Simulation summary

Q: What does r2SCAN meta-GGA give for V₄Rh₅Cu (P4/mmm)?
A: The electron occupation of the 3d subshell per vanadium atom is 3.8, the centroid of the occupied V 3d PDOS (EF = 0) is -2.14 eV, the electron occupation of the 4d subshell per rhodium atom is 8.3, the centroid of the occupied Rh 4d PDOS (EF = 0) is -3.14 eV, the electron occupation of the 3d subshell per copper atom is 9.7 and the centroid of the occupied Cu 3d PDOS (EF = 0) is -2.48 eV.

Task: estimate the r2SCAN meta-GGA result for V₁₂FeSi₃ (Pmmm).
Answer: shear modulus 100 GPa, tensile modulus 257 GPa, transverse contraction ratio 0.28, crystallographic density Dx 6.15 g/cc, bulk modulus 197 GPa and universal elastic anisotropy index 0.08

Task: estimate the HSE06 hybrid DFT result for FrMoBr₆ (C2/c).
Answer: calculated minimum vertical gap between the valence and conduction bands 1.00 eV

Task: estimate the r²SCAN+rVV10 result for In2TeSe (I41/amd).
Answer: ħω_p 5.65 eV, RMS Fermi velocity 8.63 ×10⁵ m/s, ρ0 × λ 14.5 ×10⁻¹⁶ Ω m², lowest Drude plasma frequency 5.41 eV, largest principal plasma frequency 6.10 eV and resistivity × MFP along the best axis 13.5 ×10⁻¹⁶ Ω m²